Compound  Case  Theory  Remark  O 1s XPS binding energy shift vs. the mean over O atoms in the defect-free film [eV]
amorphous InGaZnO4 of low density (5.24 g/cm³)  O atom (of a hydroxyl; neighbours Zn at 2.08 Å (which has 4 O), In at 2.21 Å (6 O), In at 2.47 Å (6 O); H at 0.976 Å; 0.98 Å from the defect) at an O vacancy holding two H (charge +2; as one H on metal and a hydroxyl; the missing O was bonded to 1 In, 1 Ga and 1 Zn; nearest metals Ga at 1.6 Å, Zn at 2.0 Å, Zn at 3.0 Å, In at 3.0 Å and In at 3.6 Å)  LAK ΔSCF on r2SCAN geometries  a learned potential made the glass; without the cell's charged background, about 0.2 eV higher per unit of positive charge  2.02